{"formula": "4H-SiC", "case": "(Ga_Si–Ga_Si) defect complex, 4H polytype, charge -1, spin 1/2, on the hexagonal site of Si and the hexagonal site of Si, about Cs symmetry, nucleus: Si with 4 C at 1.83 to 1.89 Å, 1.83 Å from the atom with the most spin", "xc": "PBEsol on HSE06 geometries", "remark": "the isotropic part lacks core polarization", "isotropic HFCC of ²⁹Si [MHz]": 10.9, "²⁹Si anisotropic HFCC A_aniso (A∥ = A_iso + 2A_aniso) [MHz]": -0.01}